First-principles data

| crystal | system | functional | remark | result |
|---|---|---|---|---|
| a-InZnO (In:Zn = 1:3) | In atom (bonded to 5 O; 3.31 Å from the defect) at an O vacancy holding one H (charge +1; as H on metal; the missing O was bonded to 1 In and 3 Zn; nearest metals In at 1.8 Å, Zn at 2.1 Å, Zn at 2.2 Å, Zn at 2.2 Å and In at 3.3 Å) | r²SCAN | such values missed their lab check, which had only other elements; a learned potential made the glass | C_Q(¹¹⁵In) 288 MHz; EFG tensor asymmetry 0.70 |
| amorphous 1:4:1 indium-gallium-zinc oxide | In atom (bonded to 5 O at 2.08 to 2.20 Å), defect-free, melt-quenched sample 3 | HSE06 on r2SCAN geometries | such values missed their lab check, which had only other elements; a learned potential made the glass | C_Q(¹¹⁵In) 250 MHz |